Crystal, Symmetry, Theory, Ce-5d N(E_F) per eV per Ce atom, Ce-4f N(E_F) per eV per Ce atom, Ni-3d N(E_F) per eV per Ni atom, S-3p N(E_F) per eV per S atom
Ce3NiS6, Cmc21, r2SCAN meta-GGA, 0.041, 4.52, 0.11, 0.048